Computed values

With r2SCAN, we obtain for nitrogen incorporated on the oxygen sublattice (N$_{\mathrm{O}}$) (site 4 of 7) in magnesium zinc oxide Mg$_4$Zn$_3$O$_7$ (Imm2) (2.86% N doping) a M$_{tot}$ per cell of 1 μ_B and a maximum atom-resolved spin moment of 0.435 μ_B.